DFT results

| crystal | symmetry | system | method | remark | result |
|---|---|---|---|---|---|
| CuAu-type LiBi | - | +2.4% axial strain in the [100] direction | DFT (LDA) | - | density of electronic states g(E) within roughly 0.2 eV on either side of the Fermi level 0.315 states/eV per atom; average Fermi velocity 13.38 10⁵ m/s |
| SnGe₂Si₅ | P3m1, No. 156 | (0001) biaxial strain, ε = -0.8% | DFT-r2SCAN | - | density of electronic states g(E) within roughly 0.2 eV on either side of the Fermi level 0.105 states/eV per atom; total energy per atom referenced to zero strain 1.811 meV/atom; mean in-plane stress (negative in compression) -1.531 GPa |
| LaRu₃Pb₂ | P6/mmm, No. 191 | P = 3 GPa | DFT-PBEsol | - | density of electronic states g(E) within roughly 0.2 eV on either side of the Fermi level 1.127 states/eV per atom; spin polarisation near the Fermi level -11.73 %; largest local spin magnetic moment μ_spin 0.188 Bohr magnetons |
| Cr₂CN | P6̄m2, No. 187 | -3% axial strain in the [0001] direction | SCAN | - | density of electronic states g(E) within roughly 0.2 eV on either side of the Fermi level 0.455 states/eV per atom |
| titanium(III) oxide chloride | - | two-dimensional structure, +1.2% equibiaxial in-plane strain | DFT-PBE | - | density of electronic states g(E) within roughly 0.2 eV on either side of the Fermi level 0.517 states/eV per atom |
| Cd₄SeTe₃ | P4/mmm, No. 123 | - | DFT-PBE | - | density of electronic states g(E) within roughly 0.2 eV on either side of the Fermi level 0.384 states/eV per atom; Voigt–Reuss–Hill shear modulus 22.53 GPa; Hill Young's modulus EH 58.67 GPa; c11 78.22 GPa; c12 40.78 GPa; c13 30.37 GPa |
| wolfram | Im3̄m, No. 229 | - | DFT-PBE | doubtful | density of electronic states g(E) within roughly 0.2 eV on either side of the Fermi level 0.463 states/eV per atom |
| Cd₃BN₃ | P4/mmm, No. 123 | -1% axial strain in the [100] direction | DFT-PBEsol | - | density of electronic states g(E) within roughly 0.2 eV on either side of the Fermi level 0.079 states/eV per atom; total energy per atom referenced to zero strain 0.619 meV/atom; axial stress under uniaxial loading (tensile positive) -1.522 GPa |
| Au2AgIn | Pmm2 | +1.2% shear strain between [001] and [100] | DFT-PBEsol | - | density of electronic states g(E) within roughly 0.2 eV on either side of the Fermi level 0.263 states/eV per atom; average Fermi velocity 11.52 10⁵ m/s; total energy per atom referenced to zero strain 0.258 meV/atom; τ_shear 0.426 GPa |
| Ni₂AuAg | Pmm2, No. 25 | -3% axial strain in the [100] direction | DFT-PBEsol | - | density of electronic states g(E) within roughly 0.2 eV on either side of the Fermi level 1.170 states/eV per atom; average Fermi velocity 2.379 10⁵ m/s; spin polarisation near the Fermi level -54.82 %; largest local spin magnetic moment μ_spin 0.319 Bohr magnetons; total energy per atom referenced to zero strain 7.138 meV/atom; axial stress under uniaxial loading (tensile positive) -5.952 GPa |
| NbW₂PdSi₅ | Cm, No. 8 | with the lattice vectors of NbW₂GeSi₅ | DFT-PBEsol | - | density of electronic states g(E) within roughly 0.2 eV on either side of the Fermi level 0.474 states/eV per atom |
| IrCo₂Si₆ | P3̄m1, No. 164 | - | DFT-r2SCAN | - | density of electronic states g(E) within roughly 0.2 eV on either side of the Fermi level 0.280 states/eV per atom |
| Mg7Mn | Fm-3m | - | WC | not the ground state | density of electronic states g(E) within roughly 0.2 eV on either side of the Fermi level 0.684 states/eV per atom; spin polarisation near the Fermi level -38.41 %; largest local spin magnetic moment μ_spin 3.825 Bohr magnetons |
| WMoN₂ | P3̄m1, No. 164 | - | DFT-PBE | - | density of electronic states g(E) within roughly 0.2 eV on either side of the Fermi level 0.451 states/eV per atom; average Fermi velocity 7.241 10⁵ m/s |
| FeB-type hafnium monosilicide | - | - | DFT (LDA) | - | density of electronic states g(E) within roughly 0.2 eV on either side of the Fermi level 0.234 states/eV per atom |
| Hg₂BiCl | R3m, No. 160 | P = 0.5 GPa | PBE+D4 | - | density of electronic states g(E) within roughly 0.2 eV on either side of the Fermi level 0.295 states/eV per atom |
| In₂GaSe₄ | - | two-dimensional structure, +3% equibiaxial in-plane strain | PBE+D3(BJ) | - | density of electronic states g(E) within roughly 0.2 eV on either side of the Fermi level 0.414 states/eV per atom |
| MgPd | Pm3̄m, No. 221 | with the lattice vectors of MgAg | r2SCAN+rVV10 | - | density of electronic states g(E) within roughly 0.2 eV on either side of the Fermi level 0.421 states/eV per atom |
| Cu₂Co₂AsSb | P4mm, No. 99 | -0.75% axial strain in the [110] direction | DFT-PBEsol | - | density of electronic states g(E) within roughly 0.2 eV on either side of the Fermi level 0.810 states/eV per atom; largest local spin magnetic moment μ_spin 0.005 Bohr magnetons |
| ZrNbAg₂ | Amm2, No. 38 | with the lattice vectors of ZrNbCu₂ | DFT-PBE | - | density of electronic states g(E) within roughly 0.2 eV on either side of the Fermi level 0.959 states/eV per atom; average Fermi velocity 2.221 10⁵ m/s |
| Co2Pd | P-6m2 | - | DFT-r2SCAN | - | density of electronic states g(E) within roughly 0.2 eV on either side of the Fermi level 0.791 states/eV per atom; spin polarisation near the Fermi level -69.32 %; largest local spin magnetic moment μ_spin 2.185 Bohr magnetons |
| TiCr3S6 | R3 | - | DFT (LDA) | - | density of electronic states g(E) within roughly 0.2 eV on either side of the Fermi level 0.378 states/eV per atom; spin polarisation near the Fermi level -89.52 %; largest local spin magnetic moment μ_spin 2.572 Bohr magnetons |
| CuBiTe₂ | R3̄m, No. 166 | P = 1.5 GPa | DFT-r2SCAN | - | density of electronic states g(E) within roughly 0.2 eV on either side of the Fermi level 0.266 states/eV per atom; average Fermi velocity 6.456 10⁵ m/s |
| IrCu | Cmmm, No. 65 | with the lattice vectors of CoCu | DFT-PBE | - | density of electronic states g(E) within roughly 0.2 eV on either side of the Fermi level 0.860 states/eV per atom; average Fermi velocity 4.540 10⁵ m/s |